First-principles data

Q: What does LAK on r2SCAN geometries give for a Zn atom (bonded to 4 O; 2.53 Å from the defect) at interstitial H (charge -1; as a hydroxyl; nearest metals Ga at 2.4 Å, Zn at 2.5 Å, Zn at 2.5 Å, Ga at 2.8 Å and In at 3.0 Å) in a-In–Ga–Zn–O with cation ratio In:Ga:Zn = 1:4:1 (remark: such values missed their lab check; a learned potential made the glass; it may ionize in a larger cell; metals trap two of the electrons, and in HSE06 such forms are almost never as stable as charge +1)?
A: The ⁶⁷Zn quadrupole coupling C_Q (eQV_zz/h) is 40.3 MHz.

Task: estimate the ωB97M-V//r2SCAN+rVV10 result for the etch step (*O)Si(CH3)3 + HCl(g) → *OH + SiCl(CH3)3(g) (HCl breaking the last Si-O back bond) on α-cristobalite SiO<sub>2</sub>(101) surface with 2.4 trimethylsiloxy groups/nm² and 2.4 OH/nm² (cell area 1.63 nm²) (remark: r2SCAN+rVV10 missed its lab check on barriers).
Answer: energy barrier from the adsorbed state 1.78 eV, apparent activation barrier relative to the separated reactants 1.33 eV and energy barrier of the back reaction from the adsorbed products 1.74 eV

Q: What does transition-state theory with Eckart tunneling on ωB97M-V//ωB97X-D3(BJ) give for the ligand-exchange reaction Ni(tmeda)Cl<sub>2</sub>(g) + Si<sub>2</sub>H<sub>6</sub>(g) → NiH(tmeda)Cl(g) + SiH<sub>3</sub>SiH<sub>2</sub>Cl(g) (tmeda: tetramethylethylenediamine) (remark: not checked against measurements)?
A: The log₁₀ of the rate coefficient in cm³ molecule⁻¹ s⁻¹ at 100 °C in the high-pressure limit is -26.7, the log₁₀ of the rate coefficient in cm³ molecule⁻¹ s⁻¹ at 200 °C in the high-pressure limit is -24.3, the log₁₀ of the rate coefficient in cm³ molecule⁻¹ s⁻¹ at 300 °C in the high-pressure limit is -22.8 and the log₁₀ of the rate coefficient in cm³ molecule⁻¹ s⁻¹ at 400 °C in the high-pressure limit is -21.6.

Task: estimate the DFT-LDA result for wurtzite AlN co-doped with Mg (16.7% of cation sites) and Zr (16.7% of cation sites) (zero stress, one Al<sub>32</sub>Mg<sub>8</sub>Zr<sub>8</sub>N<sub>48</sub> special quasirandom structure (SQS), single-domain) (remark: not checked against measurements).
Answer: elastic stiffness C<sub>11</sub> 300 GPa, elastic stiffness C<sub>12</sub> 145 GPa, elastic stiffness C<sub>13</sub> 127 GPa, elastic stiffness C<sub>33</sub> 216 GPa and elastic stiffness C<sub>44</sub> 94 GPa

Task: estimate the r²SCAN result for Fe on B's site in cubic BAs (F-43m) (neutral, 1 unpaired electron) (remark: rough, as its spin state depends on the k-points).
Answer: d(Fe–As) for the 4 closest As atoms 2.21 Å and Fe–As stretching force constant for the 4 nearest As neighbors 12.7 eV/Å²

Task: estimate the r2SCAN+rVV10 result for wurtzite AlN with Si on 6.25% of the cation sites and compensating vacancies on 2.08% of the cation sites ((0001) film at -1% biaxial strain, one quasi-random Al44Si3N48 cell).
Answer: ρ 3.314 g cm⁻³, effective frequency of polar phonons polarized perpendicular to c 685 cm⁻¹ and effective polar phonon frequency parallel to c 630 cm⁻¹

Task: estimate the DFT-LDA result for wurtzite AlN co-doped with Sr (4.17% of cation sites) and Ti (4.17% of cation sites) (fully relaxed Al<sub>44</sub>Sr<sub>2</sub>Ti<sub>2</sub>N<sub>48</sub> supercell, one special quasi-random structure) (remark: the same calculation in r2SCAN+rVV10 missed its lab check).
Answer: ε<sub>∞</sub>,⊥ 4.81 and ion-clamped dielectric constant parallel to c 5.04

Task: estimate the HSE06 on r2SCAN+rVV10 geometries result for antipolar orthorhombic Pbca ZrO<sub>2</sub> with a cerium cation fraction of 6.25% (epitaxially strained to the (111) plane of the polar phase at 0% biaxial strain, in its own lowest-energy orientation, single Zr<sub>30</sub>Ce<sub>2</sub>O<sub>64</sub> SQS) (remark: not checked against measurements).
Answer: ΔE relative to the polar Pca2_1 film -2.5 meV per formula unit